Simulation summary

Task: estimate the r2SCAN meta-GGA result for a (101) slab of tetragonal BaIn4 in I4/mmm (terminated by a half-occupied layer of Ba over In).
Answer: surface energy γ 0.6 J m-2